Computed values

compound, space group, theory, magnetic moment [μ_B/atom]
SnSc2O2, I4/mmm, r2SCAN+rVV10, 0.00